{"formula": "amorphous La53Zr40Ta7 oxide", "xc": "r2SCAN+rVV10", "remark": "a learned potential made the glass", "Cahill–Pohl κ_min at 300 K [W/m·K]": 0.83, "high-temperature k_min from the Cahill model [W/m·K]": 0.92, "longitudinal speed of sound [km/s]": 4.97, "transverse speed of sound [km/s]": 2.49}
{"formula": "a-Ta–Al–Ti–O (12.6 at.% Ta, 12 at.% Al, 8.6 at.% Ti and 66.8 at.% O)", "xc": "r2SCAN+rVV10", "remark": "a learned potential made the glass", "Cahill–Pohl κ_min at 300 K [W/m·K]": 0.99, "high-temperature k_min from the Cahill model [W/m·K]": 1.1, "longitudinal speed of sound [km/s]": 5.15, "transverse speed of sound [km/s]": 2.80}
{"formula": "a-Sn–Al–Ga–O (21.1 at.% Sn, 8.9 at.% Al, 5.7 at.% Ga and 64.2 at.% O)", "xc": "r2SCAN+rVV10", "remark": "a learned potential made the glass", "Cahill–Pohl κ_min at 300 K [W/m·K]": 1.1, "high-temperature k_min from the Cahill model [W/m·K]": 1.2, "longitudinal speed of sound [km/s]": 5.70, "transverse speed of sound [km/s]": 2.98}
{"formula": "a-AsTe (atomic ratio As:Te = 13:87)", "xc": "r2SCAN+rVV10", "remark": "a learned potential made the glass; its conductivities tend to be high", "Cahill–Pohl κ_min at 300 K [W/m·K]": 0.23, "high-temperature k_min from the Cahill model [W/m·K]": 0.23, "longitudinal speed of sound [km/s]": 2.14, "transverse speed of sound [km/s]": 1.14}
{"formula": "a-Al–Si–O–N (27.9 at.% Al, 13.1 at.% Si, 40.7 at.% O and 18.3 at.% N)", "xc": "r2SCAN+rVV10", "remark": "a learned potential made the glass", "Cahill–Pohl κ_min at 300 K [W/m·K]": 1.5, "high-temperature k_min from the Cahill model [W/m·K]": 2.0, "longitudinal speed of sound [km/s]": 8.47, "transverse speed of sound [km/s]": 4.72}
{"formula": "a-Si–Mg–O (30.1 at.% Si, 4.9 at.% Mg and 65 at.% O)", "xc": "r2SCAN+rVV10", "remark": "a learned potential made the glass", "Cahill–Pohl κ_min at 300 K [W/m·K]": 1.0, "high-temperature k_min from the Cahill model [W/m·K]": 1.2, "longitudinal speed of sound [km/s]": 5.77, "transverse speed of sound [km/s]": 3.48}
{"formula": "a-Si–Al–Ca–O (18.4 at.% Si, 12.8 at.% Al, 6.4 at.% Ca and 62.4 at.% O)", "xc": "r2SCAN+rVV10", "remark": "a learned potential made the glass", "Cahill–Pohl κ_min at 300 K [W/m·K]": 1.1, "high-temperature k_min from the Cahill model [W/m·K]": 1.3, "longitudinal speed of sound [km/s]": 6.09, "transverse speed of sound [km/s]": 3.57}
{"formula": "amorphous Si51Al49 oxynitride with 12% N", "xc": "r2SCAN+rVV10", "remark": "a learned potential made the glass", "Cahill–Pohl κ_min at 300 K [W/m·K]": 1.3, "high-temperature k_min from the Cahill model [W/m·K]": 1.6, "longitudinal speed of sound [km/s]": 7.17, "transverse speed of sound [km/s]": 4.08}
{"formula": "a-Si–Y–Al–O–N (28.9 at.% Si, 8.4 at.% Y, 2.8 at.% Al, 29.9 at.% O and 29.9 at.% N)", "xc": "r2SCAN+rVV10", "remark": "a learned potential made the glass", "Cahill–Pohl κ_min at 300 K [W/m·K]": 1.3, "high-temperature k_min from the Cahill model [W/m·K]": 1.7, "longitudinal speed of sound [km/s]": 7.48, "transverse speed of sound [km/s]": 4.21}
{"formula": "a-GaGeSbSe (atomic ratio Ga:Ge:Sb:Se = 6:25:14:55)", "xc": "r2SCAN+rVV10", "remark": "a learned potential made the glass; its conductivities tend to be high", "Cahill–Pohl κ_min at 300 K [W/m·K]": 0.31, "high-temperature k_min from the Cahill model [W/m·K]": 0.32, "longitudinal speed of sound [km/s]": 2.55, "transverse speed of sound [km/s]": 1.39}
{"formula": "a-GeSbSe (atomic ratio Ge:Sb:Se = 14:33:53)", "xc": "r2SCAN+rVV10", "remark": "a learned potential made the glass; its conductivities tend to be high", "Cahill–Pohl κ_min at 300 K [W/m·K]": 0.27, "high-temperature k_min from the Cahill model [W/m·K]": 0.27, "longitudinal speed of sound [km/s]": 2.31, "transverse speed of sound [km/s]": 1.24}
{"formula": "a-Al–Si–Sr–Hf–O–N (15.5 at.% Al, 11.4 at.% Si, 8.2 at.% Sr, 5.7 at.% Hf, 46.2 at.% O and 13 at.% N)", "xc": "r2SCAN+rVV10", "remark": "a learned potential made the glass", "Cahill–Pohl κ_min at 300 K [W/m·K]": 0.99, "high-temperature k_min from the Cahill model [W/m·K]": 1.1, "longitudinal speed of sound [km/s]": 5.54, "transverse speed of sound [km/s]": 3.00}
{"formula": "a-BCN (atomic ratio B:C:N = 30:56:14, 2.801 g/cm3)", "xc": "r2SCAN+rVV10", "remark": "a learned potential made the glass", "Cahill–Pohl κ_min at 300 K [W/m·K]": 1.9, "high-temperature k_min from the Cahill model [W/m·K]": 4.5, "longitudinal speed of sound [km/s]": 13.6, "transverse speed of sound [km/s]": 8.01}
{"formula": "a-SiB:H (61 at.% Si, 33 at.% B and 6 at.% H, 2.066 g/cm3)", "xc": "r2SCAN+rVV10", "remark": "a learned potential made the glass", "Cahill–Pohl κ_min at 300 K [W/m·K]": 1.2, "high-temperature k_min from the Cahill model [W/m·K]": 1.5, "longitudinal speed of sound [km/s]": 7.68, "transverse speed of sound [km/s]": 4.72}
{"formula": "a-Si–Sr–O (31.3 at.% Si, 3.1 at.% Sr and 65.6 at.% O)", "xc": "r2SCAN+rVV10", "remark": "a learned potential made the glass", "Cahill–Pohl κ_min at 300 K [W/m·K]": 0.99, "high-temperature k_min from the Cahill model [W/m·K]": 1.1, "longitudinal speed of sound [km/s]": 5.51, "transverse speed of sound [km/s]": 3.29}
{"formula": "a-In–Sn–O (35.8 at.% In, 3.5 at.% Sn and 60.7 at.% O)", "xc": "r2SCAN+rVV10", "remark": "a learned potential made the glass", "Cahill–Pohl κ_min at 300 K [W/m·K]": 0.89, "high-temperature k_min from the Cahill model [W/m·K]": 0.99, "longitudinal speed of sound [km/s]": 4.97, "transverse speed of sound [km/s]": 2.49}